Fe4Cu5 [I4/mmm] by GGA-PBEsol (remark: without LO-TO splitting) → highest optical phonon frequency at Γ 305 cm^-1
trigonal ordered AlP₀.₅As₀.₅ [P3m1] by HISS (remark: without LO-TO splitting) → highest optical phonon frequency at Γ 484 cm^-1
TiTaMoRh [F-43m] by GGA-PBEsol (remark: without LO-TO splitting) → highest optical phonon frequency at Γ 246 cm^-1
cubic VAg₃Te₄ [P4̄3m], (110) in-plane biaxial strain of +1% by r²SCAN (remark: without LO-TO splitting) → highest optical phonon frequency at Γ 261 cm^-1
4H-GaSe, -2% [112̄0] uniaxial strain by rVV10 (remark: without LO-TO splitting) → highest optical phonon frequency at Γ 291 cm^-1; vs measured: unstrained GaSe (ε, P-6m2): highest zone-centre phonon = 307.8 cm⁻¹ (298 K, A1' mode, Raman)
orthorhombic CdSiAsP [I2₁2₁2₁], keeping the ZnSiAsP lattice by GGA-PBEsol (remark: without LO-TO splitting) → highest optical phonon frequency at Γ 533 cm^-1
trigonal Mo₃WS₆Te₂ [P3m1], (0001)-plane biaxial strain: +2.4%, cell clamped out of plane by r²SCAN+rVV10 (remark: without LO-TO splitting) → highest optical phonon frequency at Γ 443 cm^-1
tetragonal Au₃CuY₂Mg₂ [I4mm] by PET-MAD-S 1.6 (machine-learned potential) (remark: without LO-TO splitting) → highest optical phonon frequency at Γ 242 cm^-1
rhombohedral ZrBi₂SrO₆ [R3̄] by MACE-MPA-0 (machine-learned potential) (remark: without LO-TO splitting) → highest optical phonon frequency at Γ 603 cm^-1
monoclinic Sc₂GeSe₄ [C2/m] by r²SCAN (remark: without LO-TO splitting) → highest optical phonon frequency at Γ 277 cm^-1
hexagonal PtAu [P6̄m2] by PET-OMAD-S (machine-learned potential) (remark: without LO-TO splitting) → highest optical phonon frequency at Γ 140 cm^-1
CuInSnTe4 [I-4] by LDA (remark: without LO-TO splitting) → highest optical phonon frequency at Γ 186 cm^-1
rhombohedral Al₂In₃P₂Sb₃ [R3m], keeping the In₃Ga₂P₂Sb₃ lattice by GGA-PBEsol (remark: without LO-TO splitting) → highest optical phonon frequency at Γ 332 cm^-1
cubic TcRbF₆ [Fm3̄m], (110) in-plane biaxial strain of +3% by GGA-PBEsol (remark: without LO-TO splitting) → highest optical phonon frequency at Γ 656 cm^-1
rhombohedral TlRbO [R3m] by r²SCAN+D3(BJ)-ATM (remark: without LO-TO splitting) → highest optical phonon frequency at Γ 351 cm^-1
MgPtCuTl [F-43m] by optPBE-vdW (remark: without LO-TO splitting) → highest optical phonon frequency at Γ 213 cm^-1